When the reaction O-H* + Mn(EtCp)2 → O-Mn(EtCp)* + EtCpH (Mn(EtCp)2 = bis(ethylcyclopentadienyl)manganese) on amorphous SiO₂ surface bearing 4.1 OH groups per nm² (in-plane cell area 1.45 nm²) is calculated with r2SCAN+rVV10 (remark: not checked against measurements; one patch of a glass that a learned potential made; the slab has a lower form), the desorption energy of the gaseous product is 1.35 eV.